Computed values

Al4La3SrO12 in P4/mmm, neutral oxygen vacancy defect (VO) by r2SCANh → total magnetic moment change ΔM upon vacancy formation 0.00 μ_B
InRbTeSe in Fmmm by r2SCAN+rVV10 → magnetization M 0.00 μ_B/atom
V32N3(103) surface in P2/m by r2SCAN → surface energy per unit area 2.89 J/m²
Pr11Bi2V6O48As5 in C2 by HSE06 (remark: 4f levels left out) → theoretical fundamental gap including spin–orbit effects 3.48 eV
CuNdLi2OSeS in P4/nmm by HSE06 (remark: 4f levels left out) → theoretical Eg 2.61 eV
TlY(C2O4)2·4H2O in I41/a by derived from HSE06, and from the study of self-trapping (r2SCAN+rVV10, with the carrier's self-interaction removed), with any spin-orbit correction → theoretical conduction band minimum relative to the small hole polaron level, with any spin-orbit correction to Eg 1.33 eV
PdScLu in I4122 by r2SCAN → volume per atom 21.3 Å³/atom
Sr16AuHf15O48 in P-1 by r2SCAN (remark: the magnetic order is undecided) → highest magnetic moment on any atom 0.37 μ_B, μ0M 0.01 T, energy advantage of parallel spin alignment over the best alternative arrangement 0.0 meV per magnetic atom
Ni4Cu3LaO12(411) surface in Im-3 by r2SCAN → surface energy per unit area 1.58 J/m²
Cs24Sn7As2Te23 in P1, (201) surface by r2SCAN (remark: may be polar) → surface energy per unit area 0.21 J/m²
Cr2CaO4 in Cmcm by HSE06 → magnetization M 0.00 μ_B/atom
PbPt8(11-20) surface in P-31m by r2SCAN → surface energy per unit area 0.88 J/m²
Ca2Sb2O7 in P21 by HSE06 → theoretical Eg^dir 2.15 eV, calculated density 5.12 g/cm^3, formation energy ΔEcp relative to the most competing phases 109 meV/atom
ZnSbSe2S in P-3m1 by r2SCAN+rVV10 → calculated density 5.12 g/cm^3, formation energy ΔEcp relative to the most competing phases 142 meV/atom, cohesive energy of the solid 2.98 eV per atom, D(EF) 0.29 per eV per atom
RbVO2 in R-3m by r2SCAN → magnetization M 0.00 μ_B/atom
Rh6LaAs4 in P-6m2 by r2SCAN → bulk modulus K 187 GPa